Computed values

Crystal & System & Theory & Result \\
\hline
gas-phase protolysis Cu(P(CH3)3)(acac) + HI → Cu(P(CH3)3)I + Hacac & Hacac: acetylacetone (enol), acac: acetylacetonate & ωB97X-D3(BJ) & H-O distance (new bond in the second product) 1.01 Å; H-O Mayer bond order (new bond in the second product) 0.86 \\
reactant complex of the gas-phase protolysis Al(CH3CH(CH3)O)(CH3)2 + HBr → Al(CH3)2Br + CH3CH(CH3)OH & 2S+1 = 1 & ωB97X-D3(BJ) & H-O distance (bond that the reaction forms) 1.66 Å; H-O Mayer bond order (bond that the reaction forms) 0.09 \\
transition state of the gas-phase protolysis Al(CH3CH(CH3)O)(CH3)2 + CH3CH2OH → Al(CH3CH2O)(CH3)2 + CH3CH(CH3)OH & on the S = 0 spin surface & ωB97X-D3(BJ) & H-O distance (forming bond) 1.23 Å; H-O Mayer bond order (forming bond) 0.45 \\
intermediate of the gas-phase silylation Rh(acac)(cod) + SiHCl3 → Rh(SiCl3)(cod) + Hacac & singlet, whose only reacting bonds are the old Rh-O and the new Rh-Si; Hacac: acetylacetone (enol), acac: acetylacetonate, cod: 1,5-cyclooctadiene & ωB97X-D3(BJ) & H-O distance (bond that the reaction forms) 2.60 Å; H-O Mayer bond order (bond that the reaction forms) 0.00 \\
transition state of the gas-phase silylation Cu(dmap)2 + SiHCl3 → Cu(SiCl3)(dmap) + Hdmap & doublet path, step 1 of 2; Hdmap: 1-dimethylamino-2-propanol, dmap: 1-dimethylamino-2-propoxide & ωB97X-D3(BJ) & H-O distance (bond that the reaction forms) 1.28 Å; H-O Mayer bond order (bond that the reaction forms) 0.31 \\
transition state of the gas-phase silylation Ru(acac)2(CO)2 + SiH2Cl2 → Ru(SiHCl2)(acac)(CO)2 + Hacac & singlet path; Hacac: acetylacetone (enol), acac: acetylacetonate & ωB97X-D3(BJ) & H-O distance (forming bond) 1.50 Å; H-O Mayer bond order (forming bond) 0.24 \\
product complex of the gas-phase protolysis Sc(acac)3 + HI → Sc(acac)2I + Hacac & singlet; Hacac: acetylacetone (enol), acac: acetylacetonate & ωB97X-D3(BJ) & H-O distance (bond that the reaction forms) 0.99 Å; H-O Mayer bond order (bond that the reaction forms) 0.90 \\
transition state of the gas-phase addition Nb((CH3)3CN)(N(CH3)2)3 + CH3OH → Nb((CH3)3CNH)(N(CH3)2)3(CH3O) & on the S = 0 spin surface & ωB97X-D3(BJ) & H-O distance (breaking bond) 1.23 Å; H-O Mayer bond order (breaking bond) 0.46; Nb-O distance (forming bond) 2.35 Å; Nb-O Mayer bond order (forming bond) 0.48; H-N distance (forming bond) 1.28 Å; H-N Mayer bond order (forming bond) 0.39 \\